Calculated properties

HSE06 predicts that V_Ge near the pseudomorphic Ge/Si(001) interface (3.6 Å into Ge from interface 1, 4-fold Ge-coordinated site) (remark: one site in one model; this method missed its lab check) has a vertical transition level relative to the Ge valence band maximum, q = -2 → -1 of 0.14 eV, a Franck-Condon shift in the final state of the -2 → -1 charge transition of 0.13 eV and a ΔQ = (Σ m_i ΔR_i²)^½ between charge states -1 and -2 of 3.3 amu^½ Å. HSE06 predicts that a near-interface Ge dangling bond backed by three Ge, GeO2 on Ge(111) (0.8 Å from interface 2 on the Ge side) (remark: one site in one model; this method failed its lab check on Si and SiC) has a vertical transition level relative to the Ge valence band maximum, q = 0 → -1 of 0.63 eV, a Franck-Condon shift in the final state of the 0 → -1 charge transition of 0.47 eV, a vertical transition level relative to the Ge valence band maximum, q = -1 → 0 of -0.26 eV, a Franck-Condon shift in the final state of the -1 → 0 charge transition of 0.42 eV and a ΔQ = (Σ m_i ΔR_i²)^½ between charge states 0 and -1 of 5.2 amu^½ Å.